Computed values

According to r²SCAN, Na4Li5(BO3)3 (space group C2/c) (at 300 K) has a heat capacity weighted anharmonic linewidth percent of frequency of 4.2.